First-principles data

Ca1 P1 Pt3 (space group I4mm, #107) was studied in r²SCAN, where its a equals 4.013 angstrom, its cell length c equals 10.81 angstrom, its crystallographic density Dx equals 12.52 g/cm³, its avg. NN distance rNN equals 2.419 angstrom and its shortest nearest-neighbor distance equals 2.206 angstrom.

Within r2SCAN+rVV10, a Cl_O center in La2 O6 Ru1 Sr1 (space group R3̄, #148) (substitution level 1/24) is found to have a net magnetic moment of the simulation cell (spin only) of 7 μ_B and a maximum local spin moment of 1.330 μ_B.

Within r²SCAN, Si substituting for In in rock-salt InP (space group Fm-3m) (1 in 16) is found to have a substitutional energy of 0.53 eV.

Within HSE, the Ag3 Au2 Cu2 (100) surface (space group Cmmm, #65) (10.2-Å-thick slab) (remark: doubtful: it includes the strain energy of another functional's geometry) is found to have a surface formation energy of 0.97 J m-2.

Au1 Cu2 Mg1 (space group I4/mmm, #139) was studied in HSE, where its formation enthalpy equals -0.25 eV atom⁻¹.

A Zn_In center in Fe1 Hf6 In2 (space group P6̄2m, #189) (substitution level 1/6) was studied in GGA-PBEsol, where its electronic DOS in a window of about ±0.4 eV centered on the Fermi energy equals 1.049 states/eV per atom.

Au1 P1 Sr1 (space group P2₁3, #198) was studied in GGA-PBEsol, where its stiffness matrix element C44 equals 26.58 GPa, its Poisson's ratio νH in the Hill approximation equals 0.352, its polycrystalline P-wave velocity equals 3.464 km/s, its transverse elastic wave velocity in the polycrystal equals 1.655 km/s and its Debye temperature ΘD from the average sound velocity equals 193.8 K.

Within PET-MAD-S 1.6 (machine-learned potential), a neutral Ti vacancy in TiW3 (space group Fm-3m) (32-atom cell, W-rich) is found to have a defect formation energy of 3.76 eV.

Within LDA, a neutral Mg vacancy in MgCd2SeTe2 (space group C2) (24-atom cell, from the pure elements) (remark: doubtful: it includes the strain energy of another functional's geometry) is found to have a defect formation energy of 3.16 eV.

Within GGA-PBEsol, a Ca_Sr center in Ag3 Bi4 Mg1 Sr2 (space group C222, #21) (substitution level 1/6) is found to have an electronic DOS in a window of about ±0.4 eV centered on the Fermi energy of 0.194 states/eV per atom.

ordered Ba₁.₅Ca₀.₅Mg (space group P4/mmm, #123) was studied in GGA-PBEsol, where its bulk modulus K equals 15 GPa.

the Au4 In1 Si1 (100) surface (space group P1̄, #2) (8.9-Å-thick slab) was studied in LDA (remark: doubtful: it includes the strain energy of another functional's geometry), where its surface formation energy equals 1.09 J m-2.

A sheet of CdI2 (space group R-3m) (1 layer) was studied in rVV10, where its theoretical electronic band gap equals 2.26 eV. As measured, bulk CdI2 (phase not stated) has a band gap of 3.48 eV.

Within GGA-PBEsol, the Ta3 W5 (110) surface (space group P4/mmm, #123) (9.0-Å-thick slab) is found to have a work function of 4.81 eV.

CrMoAs2 (space group Pmc21) was studied in r²SCAN, where its electronic DOS in a window of about ±0.2 eV centered on the Fermi energy equals 0.719 states/eV per atom.

AlTaNbW5 (space group Pm) was studied in GGA-PBEsol, where its atomic volume equals 16.0 Å3/atom.

Within mBEEF, the Ga4 La1 Ti2 (100) surface (space group I4/mmm, #139) (13.7-Å-thick slab) is found to have a theoretical electronic band gap of 0.00 eV.

Within r²SCAN, Al1 C3 Nb6 Si2 (space group Cmcm, #63) is found to have an average distance between Si and its 12 nearest neighbours of 2.941 angstrom.

Within r2SCAN+rVV10, the In6 Ni1 Rh5 (001) surface (space group P2/m, #10) (6.8-Å-thick slab) is found to have a surface formation energy of 1.45 J m-2.

The (100) surface of Nb2CuSi2 (space group Immm) (5.5 Å film) was studied in r²SCAN, where its work function equals 4.45 eV.

Hf2 Ti1 Zn10 Zr7 (space group I4mm, #107) was studied in GGA-PBEsol, where its formation enthalpy equals -0.27 eV atom⁻¹.

Within r²SCAN, a Cl_S center in Cu2 Hg1 S2 Se2 Sn1 (space group C2, #5) (substitution level 1/8) is found to have a substitutional energy of 0.25 eV.

Ti6 Zn7 (space group R3̄m, #166) was studied in MACE-MPA-0 (machine-learned potential), where its bulk modulus K equals 104 GPa.

manganese(II) oxide (space group P4₂/mmc, #131) was studied in rMS-RPBEl, where its magnetic moment equals 1.82 μ_B/atom.